Simulation summary

Within r²SCAN+U, MnNbO4 (C2/m) (for T = 300 K) is found to have a frequency below which heat is carried (50%) of 68 cm-1 and a frequency below which heat is carried (90%) of 273 cm-1.

AgGe2As3 (Cc) was studied in r²SCAN with spin–orbit coupling (remark: The undoped crystal's own electrons and holes change the coefficient by 10 μV/K or more up to 10²⁰ per cm³ at 300 K, up to 10²⁰ at 600 K and up to 10²¹ at 900 K, and the second set's often at heavier doping and lower temperature too. Those values, of which some even have their sign reversed, hang on the overlap, and on giving electrons and holes the same relaxation time. r2SCAN can close a real gap. HSE06 gives these bands no gap), where its undoped Seebeck coefficient (best conducting, 300 K) equals 30 μV/K, its undoped Seebeck coefficient (best conducting, 600 K) equals 22 μV/K, its undoped Seebeck coefficient (best conducting, 900 K) equals -6 μV/K, its undoped Seebeck coefficient (second, 300 K) equals -2 μV/K, its undoped Seebeck coefficient (second, 600 K) equals -9 μV/K and its undoped Seebeck coefficient (second, 900 K) equals -18 μV/K.

Rb2MnSe2 (Ibam) was studied in r²SCAN+rVV10, where its rms displacement along one axis at 0 K (Rb) equals 0.055 Å, its rms displacement along one axis at 0 K (Mn) equals 0.050 Å and its rms displacement along one axis at 0 K (Se) equals 0.050 Å.

(H3O)LiSO4 (Pna2_1) was studied in DFT-r2SCAN, where its elastic constant (C44) equals 16.1 GPa, its elastic constant (C55) equals 16.5 GPa and its elastic constant (C66) equals 19.8 GPa.

KAgTe (P63/mmc) (at 300 K) was studied in r²SCAN+rVV10, where its frequency below which heat is carried in 100 nm grains (50%) equals 37 cm-1 and its frequency below which heat is carried in 100 nm grains (90%) equals 83 cm-1.

LaYTe3 (Cmcm) (for T = 300 K) was studied in r²SCAN+rVV10, where its lattice thermal conductivity equals 1.4 W/(m K), its isotopically pure lattice thermal conductivity equals 1.4 W/(m K), its lattice thermal conductivity in 100 nm grains equals 1.1 W/(m K), its lattice thermal diffusivity equals 1.2 mm²/s, its isochoric heat capacity equals 1.20 MJ/(m³ K) and its heat capacity weighted anharmonic linewidth percent of frequency equals 2.1.

Within DFT-r2SCAN, CaRhSn2 (Cmcm) is found to have a resistivity at 300 K (a) of 15 μΩ cm, a resistivity at 300 K (b) of 27 μΩ cm and a resistivity at 300 K (c) of 21 μΩ cm.

Within DFT-r2SCAN, SrAg2InGa (Imm2) is found to have a plasma energy (a) of 4.8 eV, a plasma energy (b) of 5.3 eV and a plasma energy (c) of 5.4 eV.